Calculated properties

According to HSE06 hybrid DFT, the complex formed by Zn incorporated on the Ga sublattice and Mn incorporated on the Ga sublattice (ZnGa–MnGa) in GaN (charge -1, spin 2, about Cs symmetry, nucleus: N with 1 Mn at 1.89 Å, 2 Ga at 1.91 Å and 1 Zn at 2.09 Å, 1.89 Å from the atom with the most spin) (remark: the sign means little, as η is near 1) has a ¹⁴N quadrupole coupling constant e²qQ/h of 1.13 MHz and a quadrupole asymmetry parameter of 0.96.
According to r2SCAN on HSE06 geometries, Ca incorporated on the Al sublattice (CaAl) in AlN (charge +1, spin 1, about Cs symmetry, nucleus: N with 4 Al at 1.85 to 1.90 Å, 2.82 Å from the atom with the most spin, mean of 2 alike) has a ¹⁴N quadrupole coupling constant e²qQ/h of 0.18 MHz and a spin-up minus spin-down electron count in the atom's Voronoi cell of 0.063 electrons.
At the r2SCAN on HSE06 geometries level, the complex formed by Si incorporated on the B sublattice and O incorporated on the N sublattice (SiB–ON) in h-BN (P6_3/mmc, hexagonal) (at the measured lattice, charge +1, spin 1/2, about Cs symmetry, nucleus: N with 3 B at 1.45 to 1.46 Å, 2.91 Å from the atom with the most spin) shows a ¹⁴N quadrupole coupling constant e²qQ/h of 0.14 MHz and a spin-up minus spin-down electron count in the atom's Voronoi cell of 0.103 electrons.
At the r2SCAN on HSE06 geometries level, the complex formed by antisite Si on the N sublattice and O incorporated on the N sublattice (SiN–ON) in beta-Si3N4 (charge -1, spin 1/2, on the N site with 3 Si at a mean 1.74 Å and the N site with 3 Si at a mean 1.74 Å, about C1 symmetry, nucleus: N with 3 Si at 1.72 to 1.78 Å, 1.78 Å from the atom with the most spin) shows a ¹⁴N quadrupole coupling constant e²qQ/h of -2.18 MHz and a spin-up minus spin-down electron count in the atom's Voronoi cell of 0.039 electrons.